Task: estimate the optB88-vdW//rev-vdW-DF2 result for the reaction Ru(acac)2(CO)* → Ru(acac)(CO)* + acac* on Ru(10-11) (acac: acetylacetonate) (remark: the same calculation in rev-vdW-DF2 missed its lab check; the barrier may be too low, as DFT didn't follow the whole path).
Answer: activation barrier from the adsorbed reactant 0.51 eV

Task: estimate the r²SCAN+rVV10//rev-vdW-DF2 result for the surface reaction BBr$_{3}$_ads → BBr$_{2}$_ads + Br_ads on single-crystal Mo(111) (remark: the same calculation in rev-vdW-DF2 missed its lab check; a reactant or product has no intact minimum).
Answer: activation barrier from the adsorbed reactant 0.01 eV and energy of the transition state relative to the gas-phase reactant -3.38 eV